compound	symmetry	case	theory	remark	result
Ni3Si	Pm-3m	interstitial B, under 1 bar each of B2H6 and H2, if no compound forms	PBEsol on rescaled r2SCAN geometries	not checked against measurements	log10 of the equilibrium concentration of dissolved B in atoms per host atom at 100 °C -4.9
Mo	Im-3m	interstitial B, under 1 bar each of B2H6 and H2, if no compound forms	PBEsol on rescaled r2SCAN geometries	the same calculation in r2SCAN missed its lab check on heats of solution	log10 of the equilibrium concentration of dissolved B in atoms per host atom at 100 °C -15.4; log10 of the equilibrium concentration of dissolved B in atoms per host atom at 400 °C -6.1
RhAl	Pm-3m, No. 221	B_i, P_B2H6 = P_H2 = 1 bar, solid solution only, compounds not considered	r2SCAN+rVV10 on rescaled r2SCAN geometries	not checked against measurements	log10 of the equilibrium concentration of dissolved B in atoms per host atom at 100 °C -48.1; log10 of the equilibrium concentration of dissolved B in atoms per host atom at 400 °C -24.3; log10 of the equilibrium concentration of dissolved B in atoms per host atom at 800 °C -13.2
Al3Sc	Pm-3m, No. 221	B_i, P_B2H6 = P_H2 = 1 bar, solid solution only, compounds not considered	r2SCAN	not checked against measurements; beyond the dilute limit, so only a formal value	log10 of the equilibrium concentration of dissolved B in atoms per host atom at 800 °C -1.9
Ru	P63/mmc	interstitial B, under 1 bar each of B2H6 and H2, if no compound forms	PBEsol on rescaled r2SCAN geometries	the same calculation in r2SCAN missed its lab check on heats of solution; beyond the dilute limit, so only a formal value	log10 of the equilibrium concentration of dissolved B in atoms per host atom at 400 °C -1.8; log10 of the equilibrium concentration of dissolved B in atoms per host atom at 800 °C 0.8
RuAl	Pm-3m, No. 221	B_i, P_B2H6 = P_H2 = 1 bar, solid solution only, compounds not considered	r2SCAN	not checked against measurements	log10 of the equilibrium concentration of dissolved B in atoms per host atom at 100 °C -5.6
Co	P6_3/mmc, No. 194	B_i, ferromagnetic, B2H6 and H2 partial pressures of 1 bar each, assuming no compound formation	RPBE	this method missed its lab check on heats of solution; beyond the dilute limit, so only a formal value	log10 of the equilibrium concentration of dissolved B in atoms per host atom at 400 °C 0.9; log10 of the equilibrium concentration of dissolved B in atoms per host atom at 800 °C 2.5
TiAl	P4/mmm	interstitial B, under 1 bar each of B2H6 and H2, if no compound forms	RPBE on rescaled r2SCAN geometries	not checked against measurements; run without spin, though r2SCAN would give the crystal moments; beyond the dilute limit, so only a formal value	log10 of the equilibrium concentration of dissolved B in atoms per host atom at 100 °C 4.4; log10 of the equilibrium concentration of dissolved B in atoms per host atom at 400 °C 4.5; log10 of the equilibrium concentration of dissolved B in atoms per host atom at 800 °C 4.7